When N diffusion from a deeper to a shallower site at Si/Ti-terminated Ti₅Si₃(0001) (N coverage 10.4 atoms/nm² (5 per cell), most weakly bound atom moving from its most stable subsurface site (depth ≤ 2.15 Å) to its most stable surface site, the rest staying adsorbed) is calculated with rev-vdW-DF2 (remark: not checked against measurements; metastable, as a structure with one of the layer's atoms under the surface lies lower; the highest saddle may be that of a move along the surface; rough, as the saddle is mainly a motion of other atoms), the ΔE_ZPE (transition state minus initial state) is -0.01 eV and the attempt frequency ν0 (T = 300 °C) is 7.1e+12 s⁻¹.